Compound & Case & Functional & Remark & Wiberg bond order (WBO) of the indium–antimony bond to the leaving group & Charge of the central In in Knizia's intrinsic atomic orbital scheme [e] & IAO charge on the leaving Sb [e] \\
\hline
the second transition state in the aqueous oxidation of the In-Sb bond of InCl2(H2O)-SbH2 (a cluster model of InSb) by Br2 & 3 further explicit waters, etchant at 1 mol/L, multistep oxidation; at this point: In-Sb breaks & ωB97M-V/SMD//B3LYP-D4 & the vibrations don't confirm a saddle & 0.30 & 1.27 & 0.70 \\